Simulation summary

zinc-blende BeS [F-43m], -2% uniaxial strain along [001] by GGA-PBEsol => volume 14.0 Å³/atom
CaZn2P2 [P-3m1, trigonal], +3% biaxial strain in (0001), no Poisson relaxation by HSE06@PBE => theoretical smallest direct gap 1.445 eV
LaPdP [F-43m, cubic] by SCAN+rVV10 => theoretical smallest direct gap 1.313 eV
Nb3Ru6In2Ga [Immm, orthorhombic] by PET-OMAD-S (machine-learned potential) => transverse speed of sound in a polycrystal 3.175 km/s, elastic Debye temperature 425.5 K
MgGa5 [P-62m, hexagonal] by OFR2 => formation energy 0.05 eV/atom
SrCaLa4In2N2 [I4/mmm] by r²SCAN => density 5.808 g/cm³, mean distance to the nearest neighbour 2.757 Å, lattice constant a 7.259 Å, lattice constant c 10.21 Å, mean distance from Sr to its 2 nearest neighbours 2.626 Å, mean distance from Ca to its 2 nearest neighbours 2.479 Å
ZrTiTa4Mo6 [C2/m, monoclinic], at 7.5 GPa by WC => theoretical band gap 0.00 eV
MgCd2Zn2O5 [R3m, rhombohedral] by SevenNet-0+D3(BJ) (machine-learned potential) => elastic constant C44 20.74 GPa, Poisson's ratio (Hill average) 0.391, longitudinal speed of sound in a polycrystal 5.177 km/s, transverse speed of sound in a polycrystal 2.190 km/s, elastic Debye temperature 307.4 K